r2SCAN predicts that Ca3Re2N6 in I4/mmm has a phonon-limited resistivity at room temperature along the most conductive direction (r2SCAN) of 55.88 μΩ·cm, a maximum-to-minimum directional resistivity ratio from the r²SCAN functional of 17.15, a r2SCAN electron-phonon resistivity at 77 K in the Ziman approximation of 12.21 μΩ·cm, a r2SCAN relative temperature coefficient of the electron-phonon resistivity, d(ln ρ)/dT, at room temperature of 0.384 % per K, a Drude mean free time of electrons at room temperature from the r2SCAN functional of 3.6 fs and a Drude plasma frequency calculated with r2SCAN of 4.07 eV.
HSE06 gives Rb2AsCl5 in I4mm a computed band gap of 4.11 eV.
In the lab, Sb2O3 (phase not stated) shows a cohesive energy of 4.0547 eV per atom (0 K). In the lab, Sb2O3 (valentinite, Pccn) shows a density of 5.67 g/cm³. r2SCAN+rVV10 gives Sb2O3 (diantimony trioxide) in #12 a ρ of 5.56 g/cc, a decomposition energy ΔEd (compound minus competing phases) of 20 meV per atom and a cohesive energy per atom of 4.26 eV atom⁻¹.
anisotropic Eliashberg theory in PBEsol predicts that SrCuSi3 in #107 has a superconducting critical temperature Tc (anisotropic Migdal–Eliashberg) of 0.0 K.
at 0 K, r2SCAN gives NaAgWO4 in #4 a maximum rij^S of 21.78 pm/V, a clamped n³r along the optimal direction of 180.4 pm/V and a maximum ratio of clamped n³r to the dielectric constant in the field direction of 11.34 pm/V.
r2SCAN+rVV10 gives Ag2BiI5 in I4/m a hole effective mass in the heaviest direction of 1.22 mₑ, an energy separation to the next band at the valence band maximum of 0.43 eV, a minimum energy separation to the next conduction band for states near the CBM of 1.42 eV and a minimum splitting between the top two valence bands near the VBM of 0.24 eV.
r2SCAN+rVV10 predicts that Sr3GaGeN2 in #11 has an E_f of -0.78 eV atom⁻¹.
r2SCAN+rVV10 gives TcO3F (technetium trioxide fluoride) in #14 an E_f of -1.61 eV atom⁻¹.
PET-MAD predicts that MgNiAs in #62 (temperature: 1200) has a mean linear thermal expansion coefficient from 300 to 1200 K by molecular dynamics with a universal interatomic potential of 25.7 10⁻⁶/K and an α_max − α_min among the a, b and c axes (300 K to 1200 K, uMLIP-MD) of 22.0 10⁻⁶/K.
HSE06+D3 predicts that TlSbI4 in #4 has an E_f of -0.38 eV atom⁻¹.
PBEsol, fully quasi-harmonic predicts that PdP4 in #14 has a direction-averaged CLTE (PBEsol, full QHA, T = 300 K) of 11.3 10⁻⁶/K.
r2SCAN+rVV10 gives Na4BaO3 in #166 an E_f of -1.74 eV atom⁻¹.
r2SCAN+rVV10 predicts that CsBaAs in #129 has a ρ of 4.31 g/cc, a decomposition energy ΔEd (compound minus competing phases) of 50 meV per atom and a cohesive energy per atom of 2.99 eV atom⁻¹.
r2SCAN+rVV10 gives RbIrTe2 in #166 a ρ of 7.66 g/cc, a decomposition energy ΔEd (compound minus competing phases) of 57 meV per atom and a cohesive energy per atom of 3.97 eV atom⁻¹.
PBEsol gives LaCoBe2 in R-3m a ρ of 5.83 g/cc and a DOS at the Fermi level of 0.81 per eV per atom.
HSE06 predicts that Pb3SnTe4 in #166 has a computed band gap of 0.89 eV.